Simulation summary

According to HSE06 on r2SCAN geometries, an O atom (bonded to 3 In and 1 Zn at 2.01 to 2.23 Å) in amorphous InGaZnO4 with a low mass density of 5.24 g cm⁻³ (undefected host, quenched structure no. 4) (remark: such values missed their lab check; a learned potential made the glass) has a ¹⁷O C_Q of 3.36 MHz.

According to r2SCAN, an O atom (bonded to 1 Ga and 3 Zn at 1.80 to 2.36 Å) in non-crystalline In–Ga–Zn oxide with [In]:[Ga]:[Zn] = 1:1:4 (undefected host, quenched structure no. 1) (remark: such values missed their lab check; a learned potential made the glass) has a ¹⁷O C_Q of -3.57 MHz and an EFG tensor asymmetry of 0.72.

At the r2SCAN with semicore states level, an O atom (bonded to 2 In, 1 Ga and 1 Zn at 1.85 to 2.47 Å) in non-crystalline In–Ga–Zn oxide with [In]:[Ga]:[Zn] = 1:1:2 (undefected host, quenched structure no. 3) (remark: such values missed their lab check; a learned potential made the glass) shows a ¹⁷O C_Q of 1.28 MHz.